Calculated properties

According to LDA, the (110) surface of Ti2Ni [Cmcm] (8.5 Å film) (remark: doubtful: it includes the strain energy of another functional's geometry) has a surface energy of 2.35 J/m2.
At the HSE12s level, Al5Cu5Ag2 [#156] shows a density of states within about 0.4 eV of the Fermi level of 0.256 states/eV per atom.
According to rVV10, a neutral native fluorine interstitial (F_i) in PdF5 [#15] (36-atom simulation cell) has a density of states within about 0.4 eV of the Fermi level of 0.797 states/eV per atom.
At the r2SCAN level, Pd8MnV2 [#12] shows a formation energy of -0.29 eV/atom.